{"formula": "1T-SiTe₂", "xc": "r2SCAN+rVV10", "density [g/cc]": 5.62, "energy relative to the most stable decomposition products [meV atom⁻¹]": 121, "crystal binding energy relative to isolated atoms [eV per atom]": 3.24, "density of states at the Fermi level [per eV per atom]": 0.489, "measured": "SiTe2 (phase not stated): density 4.39 g/cm³"}
{"formula": "CaRh2O4", "sg": "Pnma", "xc": "r2SCAN", "density [g/cc]": 6.79, "energy relative to the most stable decomposition products [meV atom⁻¹]": -45, "crystal binding energy relative to isolated atoms [eV per atom]": 5.14}
{"formula": "Ba₄Pb₂Mg₁₁F₃₄", "sg": "P1̄, No. 2", "xc": "r2SCAN", "density [g/cc]": 4.71, "energy relative to the most stable decomposition products [meV atom⁻¹]": 1, "crystal binding energy relative to isolated atoms [eV per atom]": 5.00}
{"formula": "Sc₂Ge₅Te₉", "sg": "P31m, No. 157", "xc": "r2SCAN+rVV10", "density [g/cc]": 5.52, "energy relative to the most stable decomposition products [meV atom⁻¹]": 15, "crystal binding energy relative to isolated atoms [eV per atom]": 3.68, "density of states at the Fermi level [per eV per atom]": 0.25}
{"formula": "Sc4C3", "sg": "I-43d", "xc": "r2SCAN", "density [g/cc]": 3.84, "energy relative to the most stable decomposition products [meV atom⁻¹]": -47, "crystal binding energy relative to isolated atoms [eV per atom]": 6.20}
{"formula": "ordered Mg₀.₂₅Cd₀.₇₅Sb₂", "sg": "C222, No. 21", "xc": "r2SCAN+rVV10", "density [g/cc]": 5.91, "energy relative to the most stable decomposition products [meV atom⁻¹]": 25, "crystal binding energy relative to isolated atoms [eV per atom]": 2.43}
{"formula": "PbSc₂O₂", "sg": "I4/mmm, No. 139", "xc": "r2SCAN", "density [g/cc]": 6.26, "energy relative to the most stable decomposition products [meV atom⁻¹]": 33, "crystal binding energy relative to isolated atoms [eV per atom]": 5.99, "density of states at the Fermi level [per eV per atom]": 0.18}
{"formula": "ordered W₀.₅Mo₀.₅O₂", "sg": "P6̄m2, No. 187", "xc": "r2SCAN+U", "density [g/cc]": 7.97, "energy relative to the most stable decomposition products [meV atom⁻¹]": 322}
{"formula": "CaF2-type PtAl₂", "xc": "r2SCAN", "density [g/cc]": 8.04, "crystal binding energy relative to isolated atoms [eV per atom]": 5.25, "density of states at the Fermi level [per eV per atom]": 0.38, "measured": "density 7.963 g/cm³ (X-ray)"}
{"formula": "CsCl-type NaF", "xc": "r2SCAN", "density [g/cc]": 3.20, "energy relative to the most stable decomposition products [meV atom⁻¹]": 143, "crystal binding energy relative to isolated atoms [eV per atom]": 3.79, "measured": "NaF (Fm-3m): cohesive energy 181.9 kcal/mol; NaF (phase not stated): density 2790 kg/m³ (single crystal, cubic m3m)"}
{"formula": "B₆C", "sg": "R3̄m, No. 166", "xc": "r2SCAN", "density [g/cc]": 2.36, "energy relative to the most stable decomposition products [meV atom⁻¹]": 54, "crystal binding energy relative to isolated atoms [eV per atom]": 6.44, "density of states at the Fermi level [per eV per atom]": 0.08}
{"formula": "HfTa₇Ge₈As₇Se", "sg": "Pm, No. 6", "xc": "r2SCAN", "density [g/cc]": 10.60, "energy relative to the most stable decomposition products [meV atom⁻¹]": 55, "crystal binding energy relative to isolated atoms [eV per atom]": 5.27, "density of states at the Fermi level [per eV per atom]": 0.23}
{"formula": "AgZn₂InTe₄", "sg": "I4̄2m, No. 121", "xc": "r2SCAN+rVV10", "density [g/cc]": 5.85, "energy relative to the most stable decomposition products [meV atom⁻¹]": 10, "crystal binding energy relative to isolated atoms [eV per atom]": 2.82}
{"formula": "Mg₄RhPt", "sg": "I422, No. 97", "xc": "r2SCAN", "density [g/cc]": 5.89, "energy relative to the most stable decomposition products [meV atom⁻¹]": 7, "crystal binding energy relative to isolated atoms [eV per atom]": 3.57, "density of states at the Fermi level [per eV per atom]": 0.29}
{"formula": "LiMgZnNb₃N₆", "sg": "C2, No. 5", "xc": "r2SCAN", "density [g/cc]": 6.11, "energy relative to the most stable decomposition products [meV atom⁻¹]": 130, "crystal binding energy relative to isolated atoms [eV per atom]": 5.36, "density of states at the Fermi level [per eV per atom]": 0.30}
{"formula": "Sb₂TeS₂", "sg": "R3̄m, No. 166", "xc": "r2SCAN+rVV10", "density [g/cc]": 5.36, "crystal binding energy relative to isolated atoms [eV per atom]": 3.00}
{"formula": "MoBO3", "sg": "R-3c", "xc": "r2SCAN+U", "density [g/cc]": 5.06, "energy relative to the most stable decomposition products [meV atom⁻¹]": -105}
{"formula": "V₂Fe₄GeSi", "sg": "P4/mmm, No. 123", "xc": "r2SCAN", "density [g/cc]": 7.68, "energy relative to the most stable decomposition products [meV atom⁻¹]": 36, "crystal binding energy relative to isolated atoms [eV per atom]": 4.82, "density of states at the Fermi level [per eV per atom]": 0.35}
{"formula": "ZrBr2", "sg": "P63/mmc", "xc": "r2SCAN+D4", "density [g/cc]": 5.47, "energy relative to the most stable decomposition products [meV atom⁻¹]": -50, "measured": "ZrBr2 (phase not stated): density 5 g/cm³"}
{"formula": "bixbyite In2O3", "sg": "Ia-3", "xc": "r2SCAN+rVV10", "density [g/cc]": 7.10, "energy relative to the most stable decomposition products [meV atom⁻¹]": -530, "crystal binding energy relative to isolated atoms [eV per atom]": 4.68, "measured": "density 7.179 g/cm³ (D5_3), cohesive energy 4.49 eV per atom"}
{"formula": "ScZrN2", "sg": "P4/mmm", "xc": "r2SCAN", "density [g/cc]": 5.82, "energy relative to the most stable decomposition products [meV atom⁻¹]": 22, "crystal binding energy relative to isolated atoms [eV per atom]": 6.91, "density of states at the Fermi level [per eV per atom]": 0.21}
{"formula": "MgNiSc₆O₁₂", "sg": "R3̄, No. 148", "xc": "r2SCAN", "density [g/cc]": 4.01, "energy relative to the most stable decomposition products [meV atom⁻¹]": 15, "crystal binding energy relative to isolated atoms [eV per atom]": 6.55}
{"formula": "CaHf₂N₃", "sg": "C2/m, No. 12", "xc": "r2SCAN", "density [g/cc]": 9.86, "crystal binding energy relative to isolated atoms [eV per atom]": 6.70, "density of states at the Fermi level [per eV per atom]": 0.182}
{"formula": "SrY₃Te₄", "sg": "R3̄m, No. 166", "xc": "r2SCAN+rVV10", "density [g/cc]": 5.85, "energy relative to the most stable decomposition products [meV atom⁻¹]": 35, "crystal binding energy relative to isolated atoms [eV per atom]": 4.76, "density of states at the Fermi level [per eV per atom]": 0.49}
{"formula": "ordered Ta₀.₂₅Nb₀.₇₅C", "sg": "Pm3̄m, No. 221", "xc": "r2SCAN", "density [g/cc]": 9.40, "energy relative to the most stable decomposition products [meV atom⁻¹]": 12, "crystal binding energy relative to isolated atoms [eV per atom]": 7.87, "density of states at the Fermi level [per eV per atom]": 0.34}
{"formula": "CeHf₇O₁₆", "sg": "C2, No. 5", "xc": "r2SCAN", "density [g/cc]": 9.08, "energy relative to the most stable decomposition products [meV atom⁻¹]": 54, "crystal binding energy relative to isolated atoms [eV per atom]": 7.65}
{"formula": "Cu₃In₂GaO₆", "sg": "P6₃/mcm, No. 193", "xc": "r2SCAN+U", "density [g/cc]": 6.37, "energy relative to the most stable decomposition products [meV atom⁻¹]": 20}
{"formula": "AgInSi₂As₄", "sg": "I4̄, No. 82", "xc": "r2SCAN", "density [g/cc]": 5.10, "energy relative to the most stable decomposition products [meV atom⁻¹]": 34, "crystal binding energy relative to isolated atoms [eV per atom]": 3.39}
{"formula": "Be₆Ge₂SiO₁₂", "sg": "P1̄, No. 2", "xc": "r2SCAN", "density [g/cc]": 3.58, "energy relative to the most stable decomposition products [meV atom⁻¹]": 4, "crystal binding energy relative to isolated atoms [eV per atom]": 5.93}
{"formula": "LiMgAuAl₂O₅", "sg": "P2₁/m, No. 11", "xc": "r2SCAN+rVV10", "density [g/cc]": 6.30, "crystal binding energy relative to isolated atoms [eV per atom]": 5.49}
{"formula": "Ir3Sn2Sb", "sg": "Cmcm", "xc": "r2SCAN+rVV10", "density [g/cc]": 13.43, "energy relative to the most stable decomposition products [meV atom⁻¹]": 9, "crystal binding energy relative to isolated atoms [eV per atom]": 5.63, "density of states at the Fermi level [per eV per atom]": 0.39}
{"formula": "NiRhIn₂", "sg": "Fm3̄m, No. 225", "xc": "PBEsol", "density [g/cc]": 10.35, "energy relative to the most stable decomposition products [meV atom⁻¹]": 74, "density of states at the Fermi level [per eV per atom]": 0.61}